{"compound": "tetragonal LaMg₂Si₂", "space_group": "I4/mmm", "method": "r2SCAN", "volume per atom [A^3/atom]": 22}